Calculated properties

Task: estimate the GW (G0W0@HSE06) result for Li6PO5I in F-43m (+1% biaxial strain in the (001) plane).
Answer: theoretical smallest direct gap 8.294 eV

Q: What does PBEsol give for Co5FeGa4 in P4/mmm, tetragonal (ε_biax = -0.8% in the (100) plane)?
A: The density of states within about 0.2 eV of the Fermi level is 0.560 states/eV per atom, the spin polarisation near the Fermi level is 13.13 %, the largest spin moment on one atom is 2.770 μB, the energy relative to the unstrained cell is 1.032 meV/atom and the mean in-plane stress, positive in tension is -1.426 GPa.

Q: What does LAK give for YSc3O6 in R-3 (remark: doubtful)?
A: The hole mass (harmonic mean over directions) is 1.784 m_e.

Q: What does PBEsol give for Nb2Co in P-3m1 (-1% biaxial strain in the (0001) plane)?
A: The density of states within about 0.2 eV of the Fermi level is 0.895 states/eV per atom, the spin polarisation near the Fermi level is 27.45 %, the largest spin moment on one atom is 0.925 μB, the magnetocrystalline anisotropy (positive for an easy axis) is 0.021 meV/atom, the magnetocrystalline anisotropy per volume (positive for an easy axis) is 0.229 MJ/m³ and the orbital moment of the most magnetic element is 0.049 μB.